[r2SCAN meta-GGA] (121)-oriented Ni5LaGe2 surface in Immm, orthorhombic, spin polarization neglected: surface energy = 1.4 J/m²
[r2SCAN meta-GGA] Mg2IrSn in P63/mmc, (10-10) surface: surface energy = 1.2 J/m²
[r2SCAN meta-GGA] (10-17)-oriented Cd4RbAs3 surface in R-3m, rhombohedral: surface energy = 0.4 J/m²
[r2SCAN meta-GGA] (332)-oriented CoTa2 surface in I4/mcm, tetragonal, spin polarization neglected: surface energy = 2.9 J/m²
[r2SCAN meta-GGA] (10-10)-oriented ordered Mg0.5Hg0.5Se0.5S0.5 surface in P3m1, trigonal: surface energy = 0.3 J/m²
[r2SCAN meta-GGA] (101)-oriented orthorhombic LiO2 surface: surface energy = 0.3 J/m²
[r2SCAN meta-GGA] HfNb2Mo in Immm, (101) surface: surface energy = 2.4 J/m²
[r2SCAN+rVV10] (100)-oriented TiMgLa2O6 surface in P2_1/c, monoclinic: surface energy = 1.5 J/m²
[r2SCAN+rVV10] CsAsTe2 in P21/c, (120) surface: surface energy = 0.2 J/m²
[r2SCAN meta-GGA] YMg4Pd in Cmcm, (150) surface: surface energy = 0.9 J/m²
[r2SCAN meta-GGA] (221)-oriented Ni4YGe2 surface in P4_2/mnm, tetragonal, spin polarization neglected: surface energy = 1.6 J/m²
[r2SCAN meta-GGA] (021)-oriented ordered Mg0.125Zn0.875O surface in Cm, monoclinic: surface energy = 1.2 J/m²
[r2SCAN+U] (0001)-oriented O3-type CrKO2 surface: surface energy = 0.8 J/m²
[r2SCAN+rVV10] ScGe3Te6 in P-1, (11-1) surface: surface energy = 0.3 J/m²
[r2SCAN+rVV10] (10-17)-oriented Sn4Au2Pt surface in R-3m, rhombohedral: surface energy = 0.8 J/m²
[r2SCAN meta-GGA] (0001)-oriented Zr3Ba8Sb4O24 surface in P-3m1, trigonal: surface energy = 0.7 J/m²
[r2SCAN meta-GGA] Ca4Hf4O11 in Pm, (10-1) surface (remark: may be polar): surface energy = 1.4 J/m²
[r2SCAN+rVV10] (010)-oriented Al2Ca5As6 surface in Pbam, orthorhombic: surface energy = 1.0 J/m²
[r2SCAN meta-GGA] Sr3Au2 in R-3, (10-10) surface: surface energy = 0.5 J/m²
[r2SCAN meta-GGA] (010)-oriented Ga4Sb2O9 surface in Pbam, orthorhombic: surface energy = 0.7 J/m²
[r2SCAN meta-GGA] (112)-oriented Ti3MgLa4O12 surface in P-1, triclinic: surface energy = 1.3 J/m²
[r2SCAN meta-GGA] LaRh6Ge4 in P-6m2, (11-21) surface: surface energy = 1.7 J/m²
[r2SCAN meta-GGA] AlTi2O5 in C2/m, (101) surface: surface energy = 0.9 J/m²
[r2SCAN meta-GGA] (101)-oriented AlCd2AgSe4 surface in I-42m, tetragonal (remark: may be polar): surface energy = 0.6 J/m²